First-principles data

The recoil ejection of MoCl from the surface of Cl-modified Mo(110) (3.6 Cl nm⁻² added to the bare surface) (kick along the outward normal to the group MoCl as a whole with ligands that it shared with its neighbours, which has 10 Mo-Mo and 2 Cl-Mo bonds to the surface and whose Mo lies 1.92 Å below the highest atom, 0.84 nm² cell at 0 K, one trajectory after a recoil of 9.604 eV) was studied in r2SCAN molecular dynamics, where its greatest force pulling the MoCl back equals 3.51 eV/Å, its rise of the MoCl at the greatest force equals 1.07 Å, its angle of its flight from the normal (as the MoCl comes clear) equals 11 degrees, its kinetic energy of its lateral motion (as the MoCl comes clear) equals 0.02 eV, its kinetic energy of its rotation and vibration (as the MoCl comes clear) equals 0.54 eV and its kinetic energy of the slab (as the MoCl comes clear) equals 0.33 eV.